First-principles data

Calculations on (cyclopentadienyl)indium adsorbed on a full inhibitor layer of (dimethylamino)trimethylsilane (bound by SiMe3(NMe2) + H* → SiC3H9* + C2H7N; 2.5 per nm²) on amorphous HfO2 with 6.7 OH/nm² (1.19 nm² cell) with transition-state theory on HSE06-D3(BJ)//r2SCAN+rVV10 (remark: not checked against measurements; one patch of a glass that a learned potential made; with estimated vibrations) yield an Arrhenius activation energy for molecular desorption (250 °C) of 0.64 eV, a log10(k_des/s⁻¹) for molecular desorption at 150 °C of 8.5, a log10(k_des/s⁻¹) for molecular desorption at 250 °C of 9.9 and a log10(k_des/s⁻¹) for molecular desorption at 350 °C of 10.9.

With transition-state theory on optB88-vdW//r2SCAN+rVV10, we obtain for bis(ethylbenzene)molybdenum adsorbed on amorphous MoO3 with 4.1 OH per nm² (a model of molybdenum's native oxide) (1.46 nm² cell) (remark: not checked against measurements; one patch of a glass that a learned potential made) an Arrhenius activation energy for molecular desorption (250 °C) of 2.60 eV, a log10(k_des/s⁻¹) for molecular desorption at 150 °C of -12.1, a log10(k_des/s⁻¹) for molecular desorption at 250 °C of -6.2, a log10(k_des/s⁻¹) for molecular desorption at 350 °C of -2.2 and a log10(k_des/s⁻¹) for molecular desorption at 450 °C of 0.7.